First-principles data

a-InGaZnO4, Ga atom (bonded to 4 O; 3.87 Å from the defect) at an O vacancy (charge 0; the missing O was bonded to 1 In and 3 Zn; nearest metals In at 1.5 Å, Zn at 2.0 Å, Zn at 2.1 Å, Zn at 2.2 Å and Ga at 3.9 Å) by r²SCAN (remark: such values missed their lab check; a learned potential made the glass) → quadrupole coupling C_Q of ⁷¹Ga -9.7 MHz, field-gradient asymmetry η 0.45